Mg₃Zn₅O₈ in P3m1 (P3m1 site ordering, fraction of unlike pairs = 12%) was studied in r²SCAN (remark: doubtful: it includes the strain energy of another functional's geometry), where its energy per atom referenced to the P3m1-ordered phase with 25% unlike pairs equals 1.132 meV atom⁻¹.